rhombohedral Ga₂Au₄Cu (space group #166) by DFT (r2SCAN) → average net Bader charge per Cu atom 0.35 e, average net Bader charge per Au atom -0.47 e, average net Bader charge per Ga atom 0.77 e
triclinic C₁₆H₁₂Cd₃N₂O₁₆ (space group #2) by r2SCAN+rVV10 → average net Bader charge per N atom -1.33 e, average net Bader charge per H atom 0.48 e, average net Bader charge per Cd atom 1.44 e, average net Bader charge per C atom 0.79 e, average net Bader charge per O atom -1.25 e